DFT results

## capture of a free electron by vapor-phase WF5(SH) with dissociation to WF5⁻ + SH
PBE0-D3(BJ)//ωB97X-D3(BJ) results
remark: not checked against measurements
reaction threshold energy from thermochemistry at 0 K: 0.13 eV

## the gas-phase dissociative electron attachment e⁻ + TaHF3 → TaF3⁻ + H
CCSD(T)//ωB97X-D3(BJ) results
remark: not checked against measurements
reaction threshold energy from thermochemistry at 0 K: 1.75 eV